DFT results

| Crystal | Space group | System | experimental value | Functional | Electron affinity (EA) [eV] |
|---|---|---|---|---|---|
| CsRhSe2 | P-3m1 | (11-20) surface, 7.7 Å film | - | rev-vdW-DF2 | 2.85 |
| Ba₂MgF₆ | No. 139 | (1 0 0) surface, film 6.0 angstroms in thickness | - | DFT-PBEsol | 1.61 |
| HfZrS₃Se | No. 12 | two-dimensional structure, 3 ML | - | r²SCAN+rVV10 | 5.31 |
| Sn₂GeSi | No. 40 | (0 1 0) surface, H-terminated 12.1 Å slab | - | optB88-vdW | 4.30 |
| KNa2Sb | Fm-3m | (110) surface, 8.2 Å film | KNa2Sb (Fm-3m): electron affinity = 1 eV | vdW-DF-cx | 2.49 |
| Na₂Tl₃Br₅ | No. 12 | (1 1 0) surface, film 8.4 angstroms in thickness | - | GAM | 2.54 |
| Al₂Si₂O₇ | - | film with its surfaces parallel to the (010) planes, ~12 Å thick, indexed on the ordered crystal's axes | - | HLE17 | 3.66 |
| Na₄LiI₅ | No. 71 | (1 0 0) surface, film 6.7 angstroms in thickness | - | HSE12 | 2.07 |
| Pb₇Se₆Te | No. 12 | (1 0 0) surface, film 13.6 angstroms in thickness | - | DFT (LDA) | 3.88 |
| Hf4TiSSe9 | Cm | sheet, 2 layers | - | r²SCAN+D3(BJ) | 5.37 |
| AgF₂H | No. 166 | (11-20) surface, film 3.7 angstroms in thickness | - | DFT (r2SCAN) | 3.65 |
| Na₃NbSe₄ | No. 217 | (0 0 1) surface, film 11.0 angstroms in thickness | - | DFT-PBEsol | 4.36 |
| PbSnS₂ | - | film with its surfaces parallel to the (10-10) planes, approx. thickness: 8 Å, orientation: {211} (parent cubic basis), substitution: Zn for outermost Pb | - | N12-SX | 3.84 |
| Cs₂PdH₄ | No. 136 | (1 0 0) surface, film 9.2 angstroms in thickness | - | BEEF-vdW | 1.81 |
| Mg₃S₂Se | No. 71 | (1 0 0) surface, film 5.6 angstroms in thickness | - | r²SCAN+SOC | 3.74 |
| LiP | P21/c | (010) surface, 4.9 Å film | - | DFT (r2SCAN) | 4.06 |